First-principles data

With transition-state theory on optB88-vdW//r2SCAN+rVV10, we obtain for the reaction O-[C4H12NSi]* + Hf(NMe2)4 → O-Hf(NMe2)3* + [C4H12NSi]NMe2 (Hf(NMe2)4 = tetrakis(dimethylamido)hafnium) at a full inhibitor layer of bis(dimethylamino)dimethylsilane (bound by SiMe2(NMe2)2 + H* → SiC4H12N* + C2H7N; 2.1 per nm²) on amorphous SiO2 with 4.1×10¹⁴ OH/cm² (1.45 nm² slab cell, gas phase at 10 Pa) (remark: not checked against measurements; one patch of a glass that a learned potential made; the slab has a lower form; with estimated vibrations) a log10(k/s⁻¹) from the adsorbed state at 250 °C of -8.3.
Calculations on the reaction [C5H9O2]* + MoCl5 → Cl* + [C5H9O2]MoCl4 at a full inhibitor layer of pivalic acid (bound by tBuCOOH + OH* → C5H9O2* + H2O; 3.6 per nm²), less one molecule per cell, on amorphous Al2O3 with 7.2×10¹⁴ OH/cm² (1.11 nm² slab cell, gas phase at 10 Pa) with transition-state theory on rev-vdW-DF2//r2SCAN+rVV10 (remark: not checked against measurements; from a constrained structure, not a true saddle; one patch of a glass that a learned potential made; the slab has a lower form; with estimated vibrations) yield a log10(k/s⁻¹) from the adsorbed state at 400 °C of 1.8.
With transition-state theory on rev-vdW-DF2//r2SCAN+rVV10, we obtain for the reaction Ru(chd)(CO)3 → C9H7O3Ru* + H* (by C-H scission; Ru(chd)(CO)3 = tricarbonyl(1,3-cyclohexadiene)ruthenium) at a full inhibitor layer of ethanol (bound by EtOH → C2H5O* + ½ H2; 5.7 per nm²) on Ru (0001), bare (1.57 nm² slab cell, gas phase at 10 Pa) (remark: not checked against measurements; an unconfirmed saddle; the inhibitors move aside, over an unknown barrier; with estimated vibrations) a log10(k/s⁻¹) from the adsorbed state at 250 °C of -6.4.
Calculations on the reaction Ru(tmm)(CO)3 → Ru(tmm)(CO)2* + CO* (Ru(tmm)(CO)3 = tricarbonyl(trimethylenemethane)ruthenium) at a full inhibitor layer of butylphosphonic acid (bound by BuPO3H2 → PC4H10O3* + ½ H2; 5.9 per nm²), less one molecule per cell, on Mo (110), bare (1.54 nm² slab cell, gas phase at 10 Pa) with transition-state theory on optB88-vdW//r2SCAN+rVV10 (remark: not checked against measurements; a structure isn't fully relaxed; from a constrained structure, not a true saddle; the inhibitors move aside, over an unknown barrier; the reference layer relaxed to a lower form; with estimated vibrations) yield a log10(k/s⁻¹) from the adsorbed state at 250 °C of -56.0.
Calculations on the reaction ZrCp(NMe2)3 → Zr(C5H5)(NMe2)2* + NMe2* (ZrCp(NMe2)3 = (cyclopentadienyl)tris(dimethylamido)zirconium) on bare W(110) (1.13 nm² cell, gas at 10 Pa) with transition-state theory on rev-vdW-DF2//r2SCAN+rVV10 (remark: this method missed its lab check on sticking probabilities; crowded by its periodic images; the adsorbed molecule has a nearly broken bond; with estimated vibrations) yield a log10(k/s⁻¹) from the adsorbed state at 250 °C of 1.0.
Calculations on the reaction O-H* + Hf(NMe2)4 → O-Hf(NMe2)3* + HNMe2 (Hf(NMe2)4 = tetrakis(dimethylamido)hafnium) at a full inhibitor layer of ethanol (bound by EtOH + OH* → C2H5O* + H2O; 5.9 per nm²) on amorphous HfO2 with 6.7 OH per nm² (1.19 nm² cell, gas at 10 Pa) with transition-state theory on optB88-vdW//r2SCAN+rVV10 (remark: not checked against measurements; a lower path may exist; from a constrained structure, not a true saddle; one patch of a glass that a learned potential made; with estimated vibrations) yield a log10(k/s⁻¹) from the adsorbed state at 250 °C of -31.9.
Calculations on the reaction Ru(tmm)(CO)3 → Ru(tmm)(CO)2* + CO (Ru(tmm)(CO)3 = tricarbonyl(trimethylenemethane)ruthenium) at a full inhibitor layer of bis(dimethylamino)dimethylsilane (bound by SiMe2(NMe2)2 + H* → SiC4H12N* + C2H7N; 2.0 per nm²) on β-Si3N4(0001) surface with OH and NH densities of 6.0 and 6.0 nm⁻², respectively (1.50 nm² slab cell, gas phase at 10 Pa) with transition-state theory on optB88-vdW//r2SCAN+rVV10 (remark: not checked against measurements; from a constrained structure, not a true saddle; the slab has a lower form; with estimated vibrations) yield a log10(k/s⁻¹) from the adsorbed state at 250 °C of -21.8.
With transition-state theory on optB88-vdW//r2SCAN+rVV10, we obtain for the reaction O-H* + Hf(NMe2)4 → O-Hf(NMe2)3* + HNMe2 (Hf(NMe2)4 = tetrakis(dimethylamido)hafnium) at a full inhibitor layer of butanethiol (bound by BuSH + OH* → C4H9S* + H2O; 2.7 per nm²) on amorphous TiO2 with 4.1×10¹⁴ OH/cm² (1.46 nm² slab cell, gas phase at 10 Pa) (remark: not checked against measurements; a lower path may exist; a surface atom is drawn up, over an unknown barrier; from a constrained structure, not a true saddle; one patch of a glass that a learned potential made; the top may be a constrained point on the way into the layer; with estimated vibrations) a log10(k/s⁻¹) from the adsorbed state at 250 °C of 1.5.